First-principles data

Within DFT (LDA), Cd2SnS3 in C2/m, monoclinic (Immm ordering) is found to have an electronic density of states near the Fermi level (within about 0.4 eV) of 0.130 states/eV per atom.